DFT results

We ran HISS on C on O's site near the interface of amorphous HfO2 on amorphous InGaZnO4 (1.0 Å into the amorphous InGaZnO4 from interface 2) (remark: one site in one model; one charge is only metastable; the glass itself may hold the carrier; includes a wider rearrangement of the stack; the same calculation in HSE06 missed its lab check) and found that its ε(+6/+5) − E_VBM, a-InGaZnO4 is 3.98 eV and its ε(+1/0) − E_VBM, a-InGaZnO4 is 3.66 eV.
We ran HSE06 on an O vacancy with added NH near the a-Al2O3/a-InGaZnO4 interface (0.2 Å from interface 1 on the amorphous InGaZnO4 side) (remark: one site in one model; a metastable level; the glass itself may hold the carrier; the passivant doesn't stay bonded at the defect; includes a wider rearrangement of the stack; an unsure charge correction; this method missed its lab check) and found that its ε(+5/+4) − E_VBM, a-InGaZnO4 is 1.97 eV.
When substitutional N on an O site near the amorphous SiO2/amorphous InGaZnO4 interface (layer: amorphous InGaZnO4, distance from interface 1: 3.0 Å, bonded atoms: 1 Ga + 1 In + 2 Zn) is calculated with TASK (remark: one site in one model; a metastable level in HSE06; the glass itself may hold the carrier; includes a wider rearrangement of the stack; not converged with the cell's size; an unsure charge correction; the same calculation in HSE06 missed its lab check), the ε(+5/+4) − E_VBM, a-InGaZnO4 is 2.46 eV.